ZnTe in P3m1 was studied in GW (G0W0 from PBE), where its calculated direct gap E_g,dir equals 2.352 eV. Experiment gives ZnTe (F-43m) a band gap of 2.26 eV (bulk).
AgBiOSe in P4/nmm was studied in DFT (LDA), where its volume per atom equals 18.3 Å^3/atom.